DFT results

formula, space group, case, functional, remark, result
TaPdTe2, P21/c, "sheet, 1 layer", HSE06+D3(BJ), -, theoretical band gap 0.00 eV
orthorhombic platinum copper antimonide (Pt₆Cu₅Sb), Immm, -, r2SCAN meta-GGA, -, volume 14.2 Å³ per atom
trigonal Ir₇Rh₂ intermetallic, P3̄1m, "(112̄0) facet, slab thickness = 7.0 Å", r2SCAN meta-GGA, doubtful, density of states within about 0.2 eV of the Fermi level 1.280 states/eV per atom
rhombohedral rubidium silver fluoride (RbAgF₂), R3̄m, "(101̄0) facet, slab thickness = 5.9 Å", HSE06 hybrid DFT, -, electron affinity 2.98 eV
trigonal strontium magnesium platinum silicide (SrMgPt₂Si₂), P3̄m1, "(101̄0) facet, slab thickness = 11.0 Å", DFT (PBEsol), -, work function 4.53 eV
SrCa5Se6, C2/m, "(010) surface, 18.9 Å film", PET-OMat-S+D3(BJ) (machine-learned potential), -, surface energy 1.06 J/m²
cubic RuCoAl intermetallic, F4̄3m, "neutral vacant Co site (VCo), 24-atom simulation cell, with respect to the elemental phases", r²SCAN+rVV10, doubtful: it includes the strain energy of another functional's geometry, formation energy 1.74 eV
Hf2Nb2C3, C2/m, "(001) surface, 5.3 Å film", HSE06 hybrid DFT, -, work function 3.62 eV
monoclinic La₆PSb₅(010) slab, C2/m, slab thickness = 6.8 Å, HSEsol, doubtful: it includes the strain energy of another functional's geometry, surface energy 1.11 J/m²
tetragonal Ti₄Co₅Ag intermetallic, P4/mmm, -, DFT (PBEsol), -, volume 12.7 Å³ per atom
orthorhombic molybdenum platinum silicide (MoPt₂Si₃), Pmc2₁, "W-on-Mo substitution (WMo), 1/4 substitution", PBEsol+DMFT, -, largest lasting moment of a d shell in the paramagnet 0.061 μB; largest instantaneous moment of a d shell 1.678 μB
monoclinic Ge₄SSe₃, Pm, -, rev-vdW-DF2, -, formation energy -0.28 eV per atom